Simulation summary

## MoV2Te5Se in #8
r2SCAN+rVV10 results
elastic constant (C46): 3.4 GPa

## PtPdSi2 in #11
r2SCAN meta-GGA results
elastic constant (C44): 88.9 GPa
elastic constant (C55): 102 GPa
elastic constant (C66): 71.1 GPa
elastic constant (C15): -2.0 GPa
elastic constant (C25): -4.8 GPa
elastic constant (C35): -2.2 GPa

## La3Zn2Ge4 in C2/m
r2SCAN meta-GGA results
elastic constant (C46): 1.7 GPa

## GaAg3La in #8
r2SCAN meta-GGA results
elastic constant (C44): 4.6 GPa
elastic constant (C55): 31.9 GPa
elastic constant (C66): 38.5 GPa
elastic constant (C15): -7.4 GPa
elastic constant (C25): 6.5 GPa
elastic constant (C35): 16.9 GPa

## V2Y3N6 in #139
r2SCAN meta-GGA results
elastic constant (C11): 302 GPa
elastic constant (C12): 174 GPa
elastic constant (C13): 99.1 GPa
elastic constant (C33): 369 GPa
elastic constant (C44): 85.5 GPa
elastic constant (C66): 161 GPa

## Pd2Ba6Ge in #69
r2SCAN+rVV10 results
elastic constant (C11): 35.7 GPa
elastic constant (C12): 7.6 GPa
elastic constant (C13): 16.5 GPa
elastic constant (C22): 26.9 GPa
elastic constant (C23): 7.8 GPa
elastic constant (C33): 36.3 GPa

## Cs2SeCl6 in #225
r2SCAN+rVV10 results
elastic constant (C11): 24.8 GPa
elastic constant (C12): 11.7 GPa
elastic constant (C44): 11.3 GPa

## SnCdSbAs in #24
r2SCAN+rVV10 results
elastic constant (C11): 67.3 GPa
elastic constant (C12): 40.5 GPa
elastic constant (C13): 40.5 GPa
elastic constant (C22): 70.9 GPa
elastic constant (C23): 41.4 GPa
elastic constant (C33): 68.3 GPa

## RhNbTa2 in #40
r2SCAN meta-GGA results
elastic constant (C44): 165 GPa
elastic constant (C55): 82.1 GPa
elastic constant (C66): 82.2 GPa

## Au3Pd2Mn2 in #12
r2SCAN meta-GGA results
elastic constant (C44): 62.6 GPa
elastic constant (C55): 42.4 GPa
elastic constant (C66): 71.1 GPa
elastic constant (C15): -11.1 GPa
elastic constant (C25): 3.0 GPa
elastic constant (C35): 10.6 GPa

## PdO2F2 in #2
r2SCAN+rVV10 results
elastic constant (C44): 26.0 GPa
elastic constant (C55): 22.9 GPa
elastic constant (C66): 19.5 GPa
elastic constant (C14): -3.1 GPa
elastic constant (C15): -5.0 GPa
elastic constant (C16): 8.1 GPa

## PtFe2 in #12
r2SCAN meta-GGA results
elastic constant (C44): 47.8 GPa
elastic constant (C55): 46.5 GPa
elastic constant (C66): 67.2 GPa
elastic constant (C15): 18.9 GPa
elastic constant (C25): -1.5 GPa
elastic constant (C35): -17.8 GPa

## ScCu4Se4 in #121
r2SCAN meta-GGA results
elastic constant (C11): 99.0 GPa
elastic constant (C12): 46.9 GPa
elastic constant (C13): 53.7 GPa
elastic constant (C33): 102 GPa
elastic constant (C44): 31.7 GPa
elastic constant (C66): 37.3 GPa

## Ba2GeSb4S10 in #135
r2SCAN+rVV10 results
elastic constant (C11): 45.6 GPa
elastic constant (C12): 13.7 GPa
elastic constant (C13): 15.8 GPa
elastic constant (C33): 55.8 GPa
elastic constant (C44): 19.6 GPa
elastic constant (C66): 20.3 GPa

## BaLaS2 in R-3m
r2SCAN+rVV10 results
elastic constant (C11): 110 GPa
elastic constant (C12): 33.8 GPa
elastic constant (C13): 50.3 GPa
elastic constant (C33): 98.4 GPa
elastic constant (C44): 52.6 GPa
elastic constant (C14): 21.4 GPa

## ZnAuCuPd in #216
r2SCAN meta-GGA results
remark: elastically unstable
elastic constant (C11): 147 GPa
elastic constant (C12): 165 GPa
elastic constant (C44): 79.7 GPa